Computed values

pristine (100) face of TiN, ordered monolayer of the phosphonic acid C12H24F3O3P (R-PO(OH)2 → RPO3H* + ½ H2, R = 12,12,12-trifluorododecyl), 3.2 molecules per nm², 2 per cell by rev-vdW-DF2 (remark: this kind of calculation missed its lab check; such tilts were far too large) => mean polar angle of the tail axes w.r.t. the surface normal 55.5 deg
(111) face of bare nickel, ordered monolayer of the alkyne C14H26 (R-C≡CH → RCC* + ½ H2, R = dodecyl), 5.5 molecules per nm², 2 per cell by rev-vdW-DF2 (remark: this kind of calculation missed its lab check; such tilts were far too large) => mean polar angle of the tail axes w.r.t. the surface normal 21 deg
pristine (10-10) face of GaN, ordered monolayer of the phosphonic acid C11H26NO3P (R-PO(OH)2 → RPO3H* + H*, R = 11-aminoundecyl, H* on a surface anion), 2.43 molecules per nm², 2 per cell by rev-vdW-DF2 (remark: this kind of calculation missed its lab check; such tilts were far too large; protons moved, so the layer isn't quite the equation's product) => mean polar angle of the tail axes w.r.t. the surface normal 64.5 deg
bare Ag(111), ordered monolayer of the phosphonic acid C12H27O3P (R-PO(OH)2 → RPO3* + H2, R = dodecyl), 3.97 molecules per nm², 2 per cell by rev-vdW-DF2 (remark: this kind of calculation missed its lab check; such tilts were far too large) => mean polar angle of the tail axes w.r.t. the surface normal 46 deg